Relaxed structures from a DFT study of interstitial O near the interface of SiO2 on Si(110)

They can include metastable forms and reference structures, such as a clean host or a free molecule. Learned potentials proposed many of the starting structures, and made any amorphous part.

A periodic cell (H12O147Si304), relaxed in HSE06:
463
Lattice="10.8886 11.5491 0 -10.8886 11.5491 0 -0.1241 0.8352 31.0585" pbc="T T T"
Si 1.528 4.091 0.549
Si 1.524 15.639 0.548
Si -9.375 11.86 0.641
Si 1.522 11.863 0.649
Si 2.866 6.045 0.697
Si -2.92 6.084 0.66
Si 1.444 7.9 0.694
Si -8.155 9.863 0.733
Si 2.736 9.865 0.74
Si -2.957 13.71 0.659
Si 7.937 13.711 0.656
Si -2.929 17.632 0.656
Si 2.869 17.586 0.704
Si 1.448 19.444 0.682
Si -2.823 9.931 0.824
Si 8.062 9.93 0.82
Si -7.976 13.747 0.793
Si 2.917 13.752 0.796
Si -4.195 8.033 0.882
Si 6.686 8.034 0.874
Si -4.263 11.764 0.859
Si 6.628 11.768 0.856
Si -4.211 15.683 0.873
Si 6.685 15.684 0.873
Si 0.033 4.115 2.446
Si 0.03 15.665 2.444
Si 0.016 0.294 2.51
Si -1.377 2.198 2.455
Si -1.362 6.04 2.466
Si 0.017 11.846 2.512
Si -1.38 13.748 2.457
Si -1.366 17.589 2.461
Si -0.003 7.959 2.566
Si -1.342 9.908 2.632
Si -0.001 19.505 2.556
Si -1.343 21.454 2.627
Si 4.074 6.038 2.713
Si -6.89 9.88 2.718
Si 4.002 9.881 2.722
Si 4.074 17.587 2.719
Si -5.504 7.991 2.795
Si 5.385 7.991 2.792
Si -5.542 11.797 2.787
Si 5.35 11.799 2.786
Si -6.827 13.756 2.809
Si 4.065 13.758 2.811
Si -5.483 15.669 2.804
Si 5.41 15.671 2.803
Si 1.291 4.126 4.482
Si -2.695 6.042 4.469
Si 1.302 7.963 4.542
Si -9.591 11.828 4.517
Si 1.299 11.83 4.519
Si -2.701 13.744 4.464
Si 8.19 13.744 4.463
Si 1.29 15.675 4.48
Si -2.695 17.59 4.466
Si 1.3 19.511 4.537
Si 2.656 6.043 4.567
Si -4.054 7.969 4.612
Si 6.835 7.968 4.609
Si -8.252 9.893 4.595
Si -2.703 9.899 4.565
Si 2.638 9.896 4.598
Si 8.186 9.897 4.562
Si -4.065 11.818 4.59
Si 6.826 11.818 4.588
Si -8.252 13.754 4.628
Si 2.638 13.755 4.629
Si -4.046 15.67 4.612
Si 6.844 15.671 4.613
Si 2.655 17.591 4.57
Si -1.384 2.194 6.425
Si -0.036 4.125 6.429
Si -1.387 6.049 6.434
Si -1.385 13.743 6.426
Si -0.037 15.673 6.428
Si -1.388 17.598 6.431
Si -0.031 0.272 6.459
Si 4.062 6.042 6.464
Si -5.461 7.968 6.498
Si -0.03 7.967 6.478
Si 5.428 7.968 6.496
Si -6.829 9.896 6.477
Si -1.377 9.895 6.496
Si 4.061 9.897 6.479
Si -5.462 11.824 6.485
Si -0.031 11.822 6.461
Si 5.428 11.824 6.484
Si -6.827 13.751 6.497
Si 4.062 13.751 6.497
Si -5.454 15.671 6.496
Si 5.435 15.671 6.495
Si 4.062 17.591 6.466
Si -0.031 19.515 6.474
Si -1.378 21.444 6.493
Si 1.341 4.123 8.353
Si -2.755 6.049 8.359
Si 2.707 6.045 8.386
Si -4.115 7.972 8.424
Si 1.35 7.97 8.389
Si 6.773 7.971 8.422
Si -8.18 9.895 8.405
Si -2.755 9.895 8.401
Si 2.709 9.896 8.408
Si 8.133 9.895 8.399
Si -9.54 11.821 8.376
Si -4.112 11.821 8.404
Si 1.348 11.821 8.378
Si 6.777 11.822 8.404
Si -8.185 13.748 8.406
Si -2.752 13.746 8.353
Si 2.704 13.749 8.407
Si 8.137 13.746 8.352
Si -4.109 15.671 8.412
Si 1.341 15.672 8.352
Si 6.78 15.671 8.412
Si -2.755 17.598 8.357
Si 2.707 17.594 8.387
Si 1.349 19.519 8.387
Si -1.382 2.195 10.268
Si -0.027 4.126 10.272
Si 4.062 6.048 10.312
Si -1.384 6.053 10.272
Si -5.468 7.973 10.35
Si -0.015 7.972 10.312
Si 5.42 7.973 10.348
Si -6.829 9.895 10.337
Si -1.377 9.893 10.307
Si 4.06 9.895 10.339
Si -10.911 11.818 10.294
Si -5.472 11.82 10.322
Si -0.022 11.818 10.297
Si 5.417 11.82 10.322
Si -6.831 13.746 10.325
Si -1.382 13.744 10.27
Si 4.057 13.746 10.326
Si -5.471 15.671 10.327
Si -0.027 15.675 10.271
Si 5.418 15.671 10.326
Si -1.384 17.602 10.271
Si 4.062 17.598 10.312
Si -0.015 19.521 10.31
Si -1.378 21.442 10.304
Si 1.331 4.13 12.197
Si -2.742 6.054 12.195
Si 2.698 6.051 12.224
Si 1.338 7.974 12.249
Si -2.729 9.894 12.23
Si 8.159 9.894 12.227
Si -9.557 11.812 12.224
Si -4.097 11.809 12.226
Si 1.331 11.812 12.229
Si 6.791 11.809 12.226
Si -8.211 13.744 12.225
Si -2.747 13.742 12.19
Si 2.677 13.745 12.226
Si 8.141 13.743 12.188
Si -4.099 15.674 12.232
Si 1.332 15.68 12.197
Si 6.789 15.675 12.231
Si -2.742 17.603 12.194
Si 2.698 17.601 12.223
Si 1.337 19.524 12.247
Si -4.1 7.982 12.272
Si 6.788 7.982 12.27
Si -8.19 9.897 12.261
Si 2.699 9.897 12.265
Si -1.365 2.191 14.083
Si -0.027 4.123 14.115
Si -1.387 6.06 14.109
Si 4.083 6.067 14.126
Si -5.468 11.819 14.136
Si 5.418 11.819 14.136
Si -6.817 13.73 14.112
Si -1.364 13.739 14.085
Si 4.07 13.73 14.113
Si -5.479 15.661 14.139
Si -0.027 15.673 14.114
Si 5.408 15.662 14.138
Si -1.387 17.609 14.108
Si 4.083 17.618 14.124
Si -0.024 23.362 14.148
Si -5.47 7.993 14.203
Si -0.018 7.973 14.182
Si 5.417 7.992 14.2
Si -6.849 9.901 14.209
Si -1.388 9.887 14.164
Si 4.039 9.901 14.213
Si -0.023 11.813 14.154
Si -0.02 19.523 14.18
Si -1.39 21.437 14.161
Si 1.464 4.105 15.94
Si 1.462 15.654 15.939
Si -2.817 6.052 15.969
Si 2.717 6.066 16.023
Si -2.812 9.901 16.043
Si 8.072 9.901 16.038
Si -4.098 11.852 16.039
Si 6.785 11.852 16.041
Si -8.115 13.713 16.049
Si -2.675 13.748 16.011
Si 8.208 13.748 16.008
Si -4.099 15.639 16.036
Si 6.788 15.641 16.034
Si -2.818 17.601 15.968
Si 2.715 17.616 16.019
Si 1.299 7.965 16.147
Si -9.561 11.848 16.08
Si 1.327 11.846 16.09
Si 2.772 13.713 16.051
Si 1.297 19.515 16.145
Si -4.186 7.984 16.19
Si 6.7 7.984 16.185
Si -8.223 9.897 16.153
Si 2.667 9.896 16.161
Si 0.174 4.193 17.836
Si -1.387 5.937 17.784
Si 0.174 15.744 17.836
Si -1.389 17.486 17.783
Si -1.253 2.332 17.902
Si -1.474 9.965 17.946
Si -1.249 13.879 17.908
Si -1.475 21.516 17.936
Si 4.035 5.97 17.961
Si -0.215 7.961 17.991
Si -5.426 11.793 17.977
Si -0.047 11.821 18.022
Si 5.457 11.792 17.983
Si -6.761 13.726 17.987
Si 4.126 13.728 17.988
Si -5.423 15.651 17.989
Si 5.462 15.652 17.986
Si 4.032 17.522 17.954
Si -0.219 19.512 17.988
Si -0.05 23.374 18.006
Si -6.9 9.979 18.133
Si 3.985 9.976 18.148
Si -5.619 7.936 18.155
Si 5.274 7.935 18.155
O -2.3 5.509 19.096
O -2.285 14.309 19.119
O 8.601 14.309 19.114
O -2.3 17.058 19.096
H -7.661 13.734 19.177
H 3.225 13.737 19.178
O 0.992 4.334 19.274
O 3.111 5.896 19.316
O -2.351 10.102 19.34
O 8.54 10.106 19.333
O -4.464 11.698 19.309
O 6.423 11.7 19.313
O 0.99 15.891 19.274
O 3.107 17.456 19.308
O -10.03 11.619 19.361
O 0.856 11.611 19.382
O -4.509 15.669 19.368
O 6.377 15.671 19.364
O -7.756 10.312 19.513
O 3.128 10.303 19.53
O -4.845 7.674 19.603
O 6.074 7.675 19.591
Si -2.929 4.136 19.684
Si -2.926 15.685 19.687
Si 1.9 5.311 20.198
Si -3.461 10.848 20.241
Si 7.433 10.851 20.237
Si 1.897 16.874 20.193
Si 0.287 7.917 20.273
Si -9.121 10.679 20.318
Si 1.761 10.666 20.338
Si 0.288 19.481 20.269
O 1.065 9.264 20.723
O 1.071 20.828 20.703
O 1.049 6.562 20.759
O 1.046 18.125 20.752
H -1.03 7.935 20.934
H -1.024 19.505 20.94
Si -4.808 8.198 21.126
Si 6.109 8.191 21.115
O -4.228 9.704 21.084
O 6.673 9.704 21.086
O -2.593 4.13 21.238
O -2.587 15.685 21.241
O -2.815 11.892 21.29
O 8.084 11.892 21.285
O 2.464 4.485 21.453
O 2.464 16.057 21.452
O -8.94 11.49 21.689
O 1.928 11.457 21.726
O 4.634 8.231 21.792
O -6.282 8.265 21.805
O -3.948 7.218 22.107
O -3.903 18.771 22.092
O -5.967 15.518 22.343
O 4.917 15.511 22.332
O -7.811 13.638 22.399
O 3.05 13.647 22.354
Si -7.559 15.226 22.523
Si 3.323 15.229 22.51
Si -2.186 4.612 22.702
Si -2.173 16.146 22.709
O -1.738 6.174 22.778
Si -3.207 12.381 22.779
Si 7.687 12.387 22.772
O -4.292 13.567 22.772
O 6.582 13.554 22.76
O -1.711 17.704 22.798
Si -8.858 12.524 22.92
Si 2.05 12.521 22.933
O -0.953 3.745 23.245
O -0.95 15.256 23.241
Si -2.816 7.276 23.283
Si -2.795 18.807 23.288
O 0.67 1.72 23.379
Si 4.45 8.343 23.397
Si -6.461 8.361 23.412
O -2.498 8.867 23.446
O 0.675 13.223 23.42
Si -4.826 14.965 23.361
Si 6.057 14.956 23.351
O -2.456 20.405 23.464
O -3.557 4.383 23.552
O -3.901 11.166 23.551
O 7.025 11.157 23.55
O -1.883 12.816 23.566
O 8.999 12.855 23.555
O -3.548 15.937 23.557
O -7.697 9.309 23.793
O 3.225 9.3 23.768
H -0.597 21.091 23.795
O 0.138 21.721 23.767
Si -0.704 2.312 23.954
O 4.107 6.876 24.004
O 5.835 8.913 24.033
Si -0.704 13.83 23.968
O 2.922 15.594 24.043
O 4.097 18.435 24.005
O 2.924 4.062 24.052
O -5.085 8.936 24.061
Si -3.675 9.725 24.196
Si 7.229 9.716 24.197
O -8.316 11.757 24.241
O 2.663 11.78 24.239
H 0.395 9.184 24.643
O 0.798 10.051 24.629
O -3.054 6.847 24.847
Si -8.487 10.263 24.825
Si 2.392 10.27 24.76
O -5.557 14.824 24.809
O 5.33 14.807 24.798
O -3.068 18.388 24.844
O 0.811 21.415 24.995
Si 3.891 15.339 25.325
Si -6.999 15.35 25.335
Si 3.604 6.7 25.537
Si 3.592 18.237 25.535
O -0.775 2.544 25.565
O 2.002 6.958 25.649
O -0.785 14.078 25.574
O 1.993 18.47 25.643
O 7.605 9.941 25.747
O -3.279 9.958 25.742
O -0.597 7.149 25.938
O -0.623 18.673 25.939
O -1.827 4.883 26.139
O 4.002 5.234 26.087
Si -2.079 6.477 26.09
O -1.86 16.411 26.133
O 4.015 16.772 26.072
Si -2.097 18.008 26.091
O 2.887 10.032 26.289
O -7.957 10.066 26.336
H -4.269 12.253 26.288
H 6.68 12.265 26.285
O -7.628 14.232 26.301
O 3.262 14.229 26.296
O -6.544 7.826 26.385
O 4.368 7.843 26.371
Si -1.419 3.442 26.747
Si 0.811 7.035 26.736
Si 0.794 18.594 26.713
Si -4.102 10.891 26.793
Si 6.785 10.895 26.785
Si -1.43 14.982 26.752
O -5.522 10.204 27.034
O 5.33 10.265 26.973
Si -6.79 9.249 27.105
Si 4.085 9.275 27.069
O -2.756 7.039 27.443
O -2.745 14.335 27.45
O 8.147 14.35 27.439
O -2.781 18.574 27.437
O -9.497 12.848 27.604
O 1.4 12.852 27.606
O 0.897 5.765 27.699
O 1.018 8.307 27.693
Si -8.225 13.828 27.734
Si 2.666 13.84 27.732
O 0.876 17.336 27.705
O 1.019 19.864 27.673
O -0.39 3.592 27.989
O -0.395 15.148 27.986
O -3.362 10.909 28.224
O 7.508 10.874 28.226
O -0.985 12.032 28.391
O 9.888 12.019 28.381
O 2.193 3.628 28.498
O -1.18 9.435 28.531
O 2.189 15.194 28.483
O -1.186 20.97 28.533
Si 0.813 4.459 28.615
O 3.871 8.893 28.63
O -7.124 13.043 28.624
O 3.768 13.06 28.626
Si 0.807 16.023 28.608
O -3.482 4.954 28.738
O -7.03 8.863 28.658
O -3.502 16.494 28.741
Si -3.464 6.55 28.804
Si -10.324 12.111 28.775
Si 0.579 12.117 28.781
Si -3.423 14.899 28.808
Si 7.473 14.908 28.804
Si -3.482 18.091 28.802
O -4.977 7.122 28.888
Si 0.381 9.181 28.873
O 1.143 10.608 28.944
Si -1.93 10.819 28.908
Si 8.948 10.802 28.903
O -4.945 14.39 28.895
O 5.95 14.404 28.894
O -4.993 18.669 28.885
Si 0.38 20.723 28.86
O 1.134 22.154 28.941
Si 4.755 7.986 29.643
Si -6.123 7.968 29.662
Si -6.079 13.606 29.717
Si 4.814 13.622 29.716
O -2.594 6.989 30.111
O -2.576 14.466 30.131
O 8.317 14.469 30.126
O -2.608 18.533 30.105
O 0.577 4.847 30.167
O -10.191 12.865 30.203
O 0.714 12.869 30.208
O 0.577 16.395 30.166
O 0.502 8.507 30.332
O 0.511 20.045 30.318
O 3.749 7.002 30.444
O -2.05 10.888 30.51
O 8.832 10.884 30.505
O 3.775 18.523 30.467
O -5.366 12.443 30.579
O 5.525 12.454 30.575
O -5.368 8.974 30.67
O 5.514 8.98 30.661
H -7.334 10.704 30.654
H 3.555 10.703 30.659
O -6.89 14.576 30.723
O 4.002 14.589 30.724
H -5.3 16.57 30.805
H 5.602 16.571 30.801

A periodic cell (H12O147Si304, charge -1, net moment 1 μB), relaxed in HSE06:
463
Lattice="10.8886 11.5491 0 -10.8886 11.5491 0 -0.1241 0.8352 31.0585" pbc="T T T"
Si 1.544 4.091 0.542
Si 1.543 15.646 0.537
Si -9.359 11.863 0.641
Si 1.514 11.861 0.638
Si 7.936 13.714 0.65
Si -2.909 17.643 0.641
Si 2.884 6.045 0.69
Si -2.923 6.081 0.659
Si 1.454 7.894 0.694
Si -8.145 9.865 0.737
Si 2.736 9.866 0.734
Si -2.928 13.719 0.657
Si 2.886 17.596 0.696
Si 1.458 19.446 0.695
Si -2.816 9.927 0.828
Si 8.076 9.925 0.814
Si 6.639 11.759 0.845
Si -7.954 13.749 0.78
Si 2.92 13.751 0.769
Si -4.193 8.035 0.881
Si 6.696 8.033 0.876
Si -4.238 11.773 0.856
Si -4.188 15.69 0.864
Si 6.679 15.684 0.876
Si -1.372 2.2 2.45
Si 0.042 4.116 2.439
Si 0.059 15.67 2.449
Si 0.026 0.299 2.507
Si -1.357 6.04 2.462
Si 0.032 11.85 2.519
Si -1.358 13.757 2.461
Si -1.35 17.588 2.455
Si 0.006 7.958 2.565
Si -1.328 9.912 2.631
Si 0.01 19.508 2.566
Si -1.332 21.456 2.624
Si 4.087 6.037 2.709
Si -6.878 9.885 2.719
Si 4.006 9.882 2.716
Si 4.082 17.589 2.716
Si -5.499 7.99 2.796
Si 5.391 7.993 2.791
Si -5.526 11.801 2.782
Si 5.354 11.8 2.776
Si 4.052 13.749 2.8
Si -6.812 13.76 2.802
Si -5.464 15.672 2.796
Si 5.401 15.663 2.803
Si 1.297 4.126 4.477
Si -2.691 6.04 4.464
Si 1.31 7.963 4.54
Si -9.583 11.831 4.515
Si 1.305 11.831 4.526
Si -2.688 13.747 4.462
Si 8.194 13.744 4.459
Si 1.298 15.677 4.489
Si -2.684 17.593 4.458
Si 1.309 19.513 4.543
Si 2.664 6.042 4.561
Si -4.046 7.971 4.609
Si 6.843 7.969 4.606
Si -8.243 9.897 4.595
Si -2.693 9.9 4.562
Si 2.645 9.897 4.595
Si 8.193 9.9 4.557
Si -4.053 11.821 4.588
Si 6.829 11.818 4.581
Si -8.241 13.756 4.62
Si 2.645 13.756 4.632
Si -4.035 15.673 4.611
Si 6.845 15.668 4.608
Si 2.664 17.592 4.57
Si -1.381 2.195 6.423
Si -0.032 4.125 6.425
Si -1.384 6.048 6.431
Si -1.379 13.745 6.427
Si -0.031 15.675 6.433
Si -1.382 17.6 6.429
Si -0.026 0.275 6.457
Si 4.067 6.043 6.461
Si -5.454 7.97 6.496
Si -0.026 7.966 6.475
Si 5.434 7.969 6.493
Si -6.822 9.898 6.478
Si -1.373 9.896 6.495
Si 4.066 9.897 6.477
Si -5.455 11.826 6.481
Si -0.027 11.822 6.465
Si 5.433 11.825 6.48
Si -6.821 13.753 6.492
Si 4.067 13.752 6.498
Si -5.448 15.672 6.491
Si 5.44 15.672 6.494
Si 4.068 17.593 6.466
Si -0.026 19.518 6.477
Si -1.374 21.446 6.491
Si 1.343 4.124 8.351
Si -2.752 6.05 8.358
Si 2.711 6.045 8.382
Si -4.113 7.972 8.424
Si 1.352 7.97 8.388
Si 6.776 7.972 8.421
Si -8.176 9.896 8.405
Si -2.752 9.895 8.399
Si 2.713 9.896 8.405
Si 8.137 9.896 8.398
Si -9.538 11.822 8.376
Si -4.109 11.823 8.403
Si 1.352 11.822 8.38
Si 6.779 11.822 8.402
Si -8.182 13.749 8.402
Si -2.748 13.747 8.353
Si 2.707 13.749 8.407
Si 8.14 13.746 8.352
Si -4.106 15.672 8.41
Si 1.344 15.673 8.356
Si 6.783 15.672 8.411
Si -2.751 17.6 8.355
Si 2.711 17.595 8.387
Si 1.352 19.52 8.389
Si -1.381 2.196 10.27
Si -0.026 4.126 10.271
Si 4.062 6.049 10.309
Si -1.383 6.054 10.274
Si -5.467 7.973 10.35
Si -0.013 7.972 10.311
Si 5.422 7.973 10.346
Si -6.828 9.895 10.339
Si -1.377 9.893 10.306
Si 4.061 9.895 10.338
Si -10.909 11.819 10.295
Si -5.471 11.82 10.32
Si -0.02 11.818 10.297
Si 5.418 11.82 10.32
Si -6.831 13.747 10.323
Si -1.381 13.745 10.27
Si 4.059 13.747 10.326
Si -5.47 15.672 10.323
Si -0.025 15.676 10.274
Si 5.419 15.672 10.325
Si -1.383 17.603 10.27
Si 4.062 17.598 10.314
Si -0.014 19.522 10.311
Si -1.377 21.443 10.306
Si 1.33 4.131 12.198
Si -2.743 6.054 12.198
Si 2.698 6.051 12.221
Si 1.336 7.974 12.249
Si -2.731 9.894 12.228
Si 8.158 9.895 12.23
Si -9.559 11.812 12.227
Si -4.099 11.809 12.225
Si 1.33 11.811 12.229
Si 6.789 11.809 12.226
Si -8.212 13.745 12.223
Si -2.748 13.742 12.188
Si 2.677 13.745 12.225
Si 8.141 13.743 12.191
Si -4.1 15.674 12.229
Si 1.33 15.68 12.2
Si 6.788 15.675 12.231
Si -2.743 17.603 12.192
Si 2.697 17.601 12.225
Si 1.335 19.525 12.25
Si -4.102 7.982 12.273
Si 6.787 7.982 12.269
Si -8.19 9.897 12.264
Si 2.699 9.896 12.263
Si -1.369 2.191 14.089
Si -0.03 4.124 14.116
Si -1.391 6.059 14.116
Si 4.081 6.068 14.124
Si -5.473 11.819 14.134
Si 5.416 11.82 14.135
Si -6.821 13.731 14.11
Si -1.367 13.739 14.083
Si 4.067 13.73 14.112
Si -5.481 15.661 14.135
Si -0.03 15.673 14.116
Si 5.404 15.662 14.136
Si -1.39 17.609 14.107
Si 4.078 17.618 14.129
Si -5.473 7.992 14.205
Si -0.022 7.973 14.181
Si 5.417 7.992 14.2
Si -6.853 9.9 14.214
Si -1.392 9.886 14.162
Si 4.037 9.9 14.211
Si -0.026 11.812 14.153
Si -0.023 19.524 14.181
Si -1.393 21.437 14.166
Si -0.027 23.362 14.152
Si 1.457 4.105 15.942
Si 1.455 15.654 15.944
Si -2.823 6.051 15.978
Si 2.712 6.066 16.018
Si -2.818 9.9 16.04
Si 8.07 9.903 16.047
Si -4.105 11.851 16.037
Si 6.78 11.853 16.041
Si -8.121 13.713 16.047
Si -2.68 13.746 16.009
Si 2.765 13.713 16.048
Si 8.205 13.748 16.017
Si -4.102 15.64 16.031
Si 6.782 15.64 16.031
Si -2.82 17.601 15.966
Si 2.706 17.617 16.024
Si 1.293 7.964 16.147
Si -9.566 11.847 16.086
Si 1.323 11.846 16.088
Si -4.194 7.983 16.193
Si 6.699 7.983 16.185
Si -8.229 9.896 16.16
Si 2.663 9.895 16.158
Si 1.287 19.516 16.15
Si 0.17 4.193 17.841
Si -1.397 5.932 17.797
Si 0.17 15.743 17.844
Si -1.394 17.485 17.785
Si -1.258 2.333 17.916
Si -1.477 9.965 17.941
Si -1.256 13.879 17.907
Si 4.029 5.973 17.953
Si -0.224 7.959 17.99
Si -5.437 11.789 17.975
Si -0.049 11.822 18.021
Si 5.448 11.793 17.98
Si -6.767 13.725 17.983
Si 4.116 13.726 17.985
Si -5.434 15.651 17.98
Si 5.452 15.651 17.977
Si 4.022 17.52 17.961
Si -0.23 19.515 17.995
Si -1.483 21.524 17.953
Si -0.051 23.375 18.017
Si -6.912 9.977 18.145
Si 3.981 9.972 18.143
Si -5.627 7.934 18.162
Si 5.272 7.933 18.154
O -2.298 5.502 19.116
O -2.302 14.308 19.106
O 8.605 14.311 19.134
O -2.315 17.055 19.088
H -7.668 13.736 19.172
H 3.216 13.738 19.174
O 0.992 4.335 19.276
O 3.101 5.905 19.305
O -2.355 10.103 19.331
O -4.471 11.692 19.3
O 6.414 11.707 19.307
O 6.369 15.667 19.35
O 0.988 15.883 19.281
O 3.101 17.443 19.316
O 8.54 10.136 19.351
O -10.035 11.618 19.373
O 0.856 11.613 19.378
O -4.524 15.668 19.358
O -7.766 10.314 19.525
O 3.119 10.292 19.521
O -4.841 7.667 19.599
O 6.067 7.67 19.586
Si -2.943 4.133 19.7
Si -2.942 15.683 19.683
Si 1.898 5.319 20.197
Si -3.467 10.844 20.235
Si 1.892 16.865 20.208
Si 0.277 7.92 20.273
Si -9.133 10.673 20.336
Si 1.759 10.665 20.336
Si 7.415 10.864 20.25
Si 0.275 19.473 20.277
O 1.051 9.268 20.718
O 1.059 20.819 20.709
O 1.042 6.568 20.754
O 1.035 18.118 20.751
H -1.04 7.933 20.932
H -1.043 19.498 20.934
Si -4.806 8.19 21.126
Si 6.105 8.184 21.116
O -4.227 9.696 21.074
O 6.65 9.704 21.071
O -2.61 15.676 21.232
O -2.661 4.125 21.262
O -2.827 11.892 21.278
O 8.03 11.918 21.306
O 2.472 4.507 21.453
O 2.454 16.055 21.469
O -8.972 11.465 21.719
O 1.943 11.452 21.719
O 4.628 8.222 21.791
O -6.279 8.261 21.795
O -3.935 7.209 22.093
O -3.903 18.76 22.077
O 3.052 13.646 22.35
O -5.971 15.498 22.338
O -7.853 13.645 22.36
O 4.892 15.526 22.388
Si -7.564 15.223 22.517
Si 3.3 15.229 22.546
Si -2.23 4.593 22.726
Si -2.178 16.147 22.697
O -1.751 6.146 22.787
Si -3.21 12.37 22.776
Si 7.64 12.382 22.808
O -4.3 13.552 22.777
O 6.546 13.558 22.831
O -1.712 17.701 22.758
Si -8.874 12.529 22.929
Si 2.054 12.518 22.929
O -0.997 3.71 23.241
O -0.953 15.245 23.199
Si -2.816 7.267 23.283
Si -2.775 18.821 23.267
O 0.629 1.694 23.363
Si 4.449 8.336 23.398
Si -6.465 8.372 23.406
O -2.48 8.855 23.438
O 0.671 13.212 23.39
Si -4.826 14.956 23.361
Si 6.013 14.96 23.424
O -2.479 20.422 23.405
O -3.894 11.147 23.543
O -1.877 12.802 23.538
O -3.551 15.932 23.548
O -3.586 4.377 23.602
O 6.969 11.143 23.557
O 8.966 12.819 23.591
O 3.222 9.295 23.766
O -7.636 9.392 23.775
Si -0.706 13.826 23.942
Si -0.735 2.285 23.961
O 2.92 4.045 24.048
O 4.097 6.868 23.999
O -5.054 8.891 24.033
O 5.829 8.895 24.04
O 4.019 18.469 23.984
O 2.864 15.564 24.073
Si -3.665 9.706 24.189
Si 7.231 9.697 24.184
O 2.664 11.778 24.236
O -8.319 11.806 24.26
O 0.802 10.05 24.631
O 0.781 21.529 24.644
H 0.396 9.185 24.669
Si -8.532 10.284 24.786
Si 2.396 10.269 24.762
O -5.559 14.82 24.807
O -3.023 18.411 24.823
O -3.048 6.845 24.85
O 5.264 14.816 24.859
H 0.437 20.662 24.875
Si -7.002 15.342 25.333
Si 3.822 15.383 25.381
Si 3.603 6.695 25.535
O -0.796 14.073 25.535
Si 3.487 18.301 25.521
O -0.776 2.534 25.569
O 2.001 6.954 25.646
O 1.907 18.586 25.617
O -3.279 9.936 25.737
O 7.621 9.926 25.731
O -0.593 7.147 25.941
O -0.562 18.697 25.893
O 3.98 16.846 26.037
O -1.814 4.879 26.14
O 3.995 5.226 26.082
Si -2.075 6.473 26.091
O -1.853 16.423 26.07
Si -2.032 18.034 26.071
O -6.582 7.876 26.349
O 2.896 10.027 26.287
O -8.017 10.099 26.312
H 6.707 12.25 26.291
H -4.175 12.262 26.308
O -7.633 14.23 26.3
O 4.365 7.834 26.371
O 3.177 14.345 26.415
Si 0.815 7.026 26.737
Si -1.374 15.022 26.718
Si -1.414 3.437 26.751
Si -4.104 10.88 26.782
Si 6.807 10.874 26.776
O -5.568 10.273 26.942
Si 0.78 18.479 26.875
O 5.346 10.253 26.963
Si -6.83 9.297 27.063
Si 4.097 9.271 27.066
O -2.747 7.03 27.445
O 8.151 14.351 27.44
O -2.787 18.588 27.396
O -2.675 14.372 27.46
O -9.476 12.831 27.622
O 1.389 12.824 27.637
O 1.695 17.21 27.598
O 0.906 5.749 27.69
O 1.024 8.289 27.705
Si -8.21 13.818 27.738
O 1.097 19.865 27.693
Si 2.592 13.887 27.847
O -0.26 15.176 27.858
O -0.382 3.58 27.991
O -3.394 10.823 28.231
O 7.531 10.841 28.217
O -0.165 17.677 28.156
O -1.018 11.986 28.374
O 9.903 12.004 28.385
O 2.202 3.617 28.506
O -1.19 9.388 28.541
O -1.155 20.951 28.524
Si 0.822 4.447 28.614
O -6.994 8.929 28.637
O 3.886 8.894 28.629
O -7.085 13.056 28.617
Si 0.792 16.197 28.598
O -3.51 4.954 28.73
O 3.745 13.06 28.658
O 2.082 15.104 28.75
Si -3.473 6.55 28.799
Si -10.31 12.091 28.788
Si 0.542 12.098 28.788
Si -3.371 14.923 28.807
Si 7.467 14.908 28.8
O -3.472 16.516 28.765
Si -3.448 18.114 28.777
O -4.974 7.145 28.877
Si 0.374 9.159 28.882
Si -1.951 10.771 28.901
Si 8.971 10.773 28.895
O -4.893 14.397 28.896
O 5.956 14.38 28.891
O -4.972 18.676 28.874
Si 0.41 20.69 28.866
O 1.12 10.588 28.958
O 1.144 22.141 28.975
Si -6.117 8.009 29.637
Si 4.776 7.985 29.636
Si -6.039 13.621 29.707
Si 4.821 13.601 29.719
O -2.6 6.975 30.111
O -2.536 14.48 30.138
O 8.321 14.486 30.124
O -2.605 18.578 30.096
O 0.588 4.846 30.164
O 0.628 12.809 30.241
O -10.185 12.864 30.209
O 0.551 16.434 30.217
O 0.503 8.481 30.341
O 3.767 7 30.439
O 0.505 20.055 30.351
O -2.06 10.855 30.505
O 8.843 10.862 30.499
O 3.781 18.575 30.458
O 5.549 12.425 30.561
O -5.339 12.454 30.577
O -5.348 8.995 30.661
O 5.524 8.977 30.665
H -7.317 10.709 30.664
H 3.56 10.697 30.657
O -6.862 14.583 30.716
O 4.071 14.567 30.777
H -5.286 16.571 30.806
H 5.6 16.586 30.802
